Calculated properties

Cu2PbO2 (space group C2/c, No. 15), -2.25% (010) biaxial strain, out-of-plane dimension fixed by DFT (LDA) (remark: doubtful: the gap is so narrow that the bands may be inverted) -> hole mass (harmonic mean over directions) 1.232 m_e
Na2Pb2Cl3I3 (space group P-4m2, No. 115), under 2 GPa pressure by DFT (LDA) -> hole mass (harmonic mean over directions) 0.422 m_e
SnGe2SiO8 (space group Imm2), at 8 GPa by DFT (LDA) -> hole mass (harmonic mean over directions) 1.245 m_e
Ca2Mg4PBi3 (space group P3m1, No. 156) by DFT-PBEsol -> hole mass (harmonic mean over directions) 0.141 m_e
cristobalite-like GeSe2 (space group I-42d) by DFT (LDA) -> hole mass (harmonic mean over directions) 0.382 m_e
Sr2ScNbO6 (space group P4/mmm, No. 123) by rSCAN (remark: doubtful) -> hole mass (harmonic mean over directions) 1.476 m_e
HgZnS2 (space group P3m1, No. 156), (11-20)-plane biaxial strain: -1% by DFT-PBEsol -> hole mass (harmonic mean over directions) 0.179 m_e, energy relative to the unstrained cell 1.519 meV/atom, mean in-plane stress, positive in tension -1.011 GPa
Y2Sc2GaN5 (space group C2/m, No. 12), keeping the Y2Sc2InN5 lattice by DFT-r2SCAN -> hole mass (harmonic mean over directions) 0.475 m_e
Al8Se5S3 (space group Pm, No. 6), (001)-plane biaxial strain: +2.4% by PBE+D3 -> hole mass (harmonic mean over directions) 0.453 m_e
RbP2BiSe6 (space group P2_1, No. 4) by PBE+D4 (remark: doubtful) -> hole mass (harmonic mean over directions) 1.297 m_e
WMoS2Se2 (space group P-3m1), +1% uniaxial strain along [1-100], other dimensions held by DFT-PBEsol -> hole mass (harmonic mean over directions) 1.039 m_e
Pb3SnNb2O9 (space group P-3m1), on the lattice of Ba3SnNb2O9 by DFT-PBEsol -> hole mass (harmonic mean over directions) 1.503 m_e
antimony sulfobromide (SbSBr) (space group Pnma, No. 62) by r2SCAN+D3(BJ) -> hole mass (harmonic mean over directions) 0.693 m_e
Mg2GeSiO6 (space group R3, No. 146) by DFT-PBE -> hole mass (harmonic mean over directions) 2.272 m_e
GaAlP2 (space group Pmn2_1, No. 31) by DFT-PBE -> hole mass (harmonic mean over directions) 0.272 m_e
BaSr3F8 (space group R-3m, No. 166), +1% (0001) biaxial strain, out-of-plane dimension fixed by WC (remark: doubtful) -> hole mass (harmonic mean over directions) 2.916 m_e
Sc2CH2 (space group I-4m2) by DFT-PBEsol -> hole mass (harmonic mean over directions) 0.543 m_e
InGaSe2 (space group P-6m2, No. 187), (0001)-plane biaxial strain: -0.8% by r2SCAN+D3(BJ) -> hole mass (harmonic mean over directions) 0.326 m_e, energy relative to the unstrained cell 1.222 meV/atom, mean in-plane stress, positive in tension -0.856 GPa
rhombohedral aluminum carbide, (0001)-plane biaxial strain: +3% by DFT (LDA) -> hole mass (harmonic mean over directions) 0.782 m_e, energy relative to the unstrained cell 26.11 meV/atom, mean in-plane stress, positive in tension 11.86 GPa
LaBiAl2O6 (space group R32, No. 155), (0001)-plane biaxial strain: +1.5% by DFT-r2SCAN -> hole mass (harmonic mean over directions) 1.716 m_e
HfSi3C4 (space group P3m1) by DFT-PBE -> hole mass (harmonic mean over directions) 0.411 m_e
PbCd2F6 (space group I4/mmm, No. 139) by DFT-PBE -> hole mass (harmonic mean over directions) 3.785 m_e
AlB5P6 (space group Cm, No. 8), uniaxial strain ∥ [100]: +1.6% by DFT-PBE -> hole mass (harmonic mean over directions) 0.304 m_e, energy relative to the unstrained cell 2.854 meV/atom, uniaxial stress, positive in tension 4.415 GPa
Ba3In2O3S3 (space group Imm2, No. 44) by LAK -> hole mass (harmonic mean over directions) 1.129 m_e
CsKPb2Br6 (space group P4/mmm) by PBE+D3 -> hole mass (harmonic mean over directions) 0.126 m_e
cristobalite-type boron phosphate (space group I-4, No. 82) by DFT (LDA) (remark: doubtful) -> hole mass (harmonic mean over directions) 3.488 m_e
A-lanthanum oxide, uniaxial strain ∥ [1-100]: -1% by r2SCAN+D3(BJ)-ATM (remark: doubtful) -> hole mass (harmonic mean over directions) 1.671 m_e
W4S3Se4Te (space group Cm, No. 8), uniaxial strain ∥ [010]: +0.8% by GFN1-xTB (tight binding) (remark: doubtful: it relaxed to a cell whose proportions differ from the given one's by over 8%) -> hole mass (harmonic mean over directions) 0.729 m_e, energy relative to the unstrained cell 0.679 meV/atom, uniaxial stress, positive in tension 1.476 GPa
Sn2WSiO8 (space group R3m, No. 160), under 2 GPa pressure by WC -> hole mass (harmonic mean over directions) 2.933 m_e
MgZnSSe (space group P3m1), at 6 GPa by DFT-r2SCAN -> hole mass (harmonic mean over directions) 0.452 m_e
Zn2SSe (space group Cm) by revTPSS -> hole mass (harmonic mean over directions) 0.375 m_e
YGaAlN3 (space group P1, No. 1) by revPBE -> hole mass (harmonic mean over directions) 1.249 m_e